Within r²SCAN+rVV10, TaF5/Si(100)-(2×1)-Cl (one Cl bonded to each dimer atom) (associative (non-dissociative) adsorption at 0.85 nm⁻²) (remark: at best metastable, as a reacted form is lower in r2SCAN+rVV10) is found to have a min. d(Ta–Cl), adsorbate Ta to surface Cl of 2.79 Å and a largest Δd(Ta-F) on adsorption of -0.044 Å. Within r²SCAN+rVV10, TaCl5/chlorinated m-HfO2(-111) with 2.3 terminal + 6.9 bridging Cl nm⁻² (associative (non-dissociative) adsorption at 0.76 nm⁻²) is found to have a min. d(Ta–Cl), adsorbate Ta to surface Cl of 2.77 Å and a largest Δd(Ta-Cl) on adsorption of 0.076 Å.